Computed values

O vacancy in the interfacial region between Al2O3 and the As-terminated GaAs(001) substrate, 2.5 Å inside the amorphous Al2O3 layer from interface 1, the top As-terminated (001) GaAs face, 3 Al neighbours bonded by TASK (remark: one site in one model; one charge is only metastable; a lower structure may be missing; the same calculation in HSE06 missed its lab check) → transition level above valence band of GaAs (+2/+1) -0.62 eV, transition level above valence band of GaAs (+2/0) -0.76 eV
an O vacancy with added 2 F near the interface of Si4O5N2 on Si(001), 0.3 Å into the amorphous Si4O5N2 from interface 1 by TASK (remark: one site in one model; shallow levels aren't counted; its depth differs with its charge) → stable charge across the gap of Si 0.00 e
inward diffusion of N at the Si-terminated NbSi2(10-12) surface, 1.0 N atoms/nm², from its most stable site on the surface to that up to 2.15 Å deep by rev-vdW-DF2 + harmonic transition-state theory (remark: not checked against measurements) → log10 of the rate constant in s⁻¹ (200 °C) -6.8, log10 of the rate constant in s⁻¹ (300 °C) -3.4, log10 of the rate constant in s⁻¹ (400 °C) -0.9
a-InGaZnO (In:Ga:Zn = 2:1:2), O atom (neighbours Zn at 2.05 Å (which has 4 O), In at 2.08 Å (4 O), In at 2.10 Å (6 O), In at 2.17 Å (5 O); 2.25 Å from the defect) at an O vacancy (charge +2; the missing O was bonded to 1 In and 3 Zn; nearest metals Zn at 1.9 Å, Zn at 2.4 Å, Zn at 2.4 Å, In at 2.6 Å and Zn at 3.1 Å) by DFT (r2SCAN) (remark: not checked against measurements; a learned potential made the glass; without the cell's charged background, about 0.2 eV higher per unit of positive charge; with the core hole its sign may differ) → initial-state O 1s binding-energy shift (relative to its element's mean in the defect-free film) 0.61 eV, initial-state O 1s binding-energy shift (relative to the same atom without the defect) 0.81 eV
AlI2* + NiCl2* → AlClI2* + NiCl* step on the (10-11) surface of Ni2Al3 with Al termination by harmonic transition-state theory on rev-vdW-DF2 (remark: this method missed its lab check on barriers; close to its periodic image, so may depend on the cell's size; the barrier may be far too high, as the top wasn't joined to the reactant; no saddle, as the path falls straight to the products) → log10 of the forward rate constant in s⁻¹ (200 °C, per site at unit coverages) 7.0, log10 of the forward rate constant in s⁻¹ (300 °C, per site at unit coverages) 7.9, log10 of the forward rate constant in s⁻¹ (400 °C, per site at unit coverages) 8.5, log10 of the backward rate constant in s⁻¹ (300 °C, per site at unit coverages) 5.1
shorted capacitor of polar (Pca21) Hf0.5Zr0.5O2 (001) on Ti-ended TiN(111) and under Mo(110), 8 cation planes thick, ordered alloy, rock-salt TiN and bcc Mo strained to fit the film, abrupt single-domain model, polarization counted from cubic fluorite by r²SCAN+rVV10 (remark: not checked against measurements; such voltages were far off in lab checks, mostly with the wrong sign) → built-in voltage (top electron barrier minus bottom, at zero displacement field) 0.90 V
zircon-type HfSiO4, complex formed by an Al atom occupying a Si lattice site and a H interstitial, most stable configuration of each charge state by HSEsol (remark: not checked against measurements) → relaxation volume (charge +1, Fermi level at the valence band top) 5.7 Å³, relaxation volume (charge +1, Fermi level at the conduction band bottom) 9.3 Å³
fluorinated m-HfO2(-111) slab with 18.3 F atoms per nm² of surface, surface F atom (bonded to Hf; 0.4 Å below the adsorbate-free surface's top heavy atom) beside intact adsorbed N2H4, areal coverage of 0.76 per square nanometer by r²SCAN on r²SCAN+rVV10 geometries (remark: the surface is metastable, as it has a lower form; a bond of the surface opens) → Bader charge of F (ground state) -0.68 e, Bader charge of F (with the core hole, counting its charge) 0.05 e